Computed values

| Formula | Symmetry | Theory | Theoretical band gap [eV] |
|---|---|---|---|
| FePS3 | C2/m | HSE06 hybrid DFT | 2.87 |
| trigonal K2LiCoBr6 | P-3m1 | HSE06 hybrid DFT | 2.44 |
| tetragonal tantalum borate | I41/a | r2SCANh | 4.49 |
| tetragonal LiMgGaH6 | P42nm | HSE06 hybrid DFT | 2.74 |
| monoclinic AgBS3 | Cc | r2SCANh | 2.54 |
| Ag3Cu3Mn2O10 | P-1 | r2SCAN+U | 0.71 |
| cubic Ir2NbAl | Fm-3m | DFT (PBE) | 0.00 |
| KLuTa2O7 | I-4m2 | HSE06 hybrid DFT | 3.76 |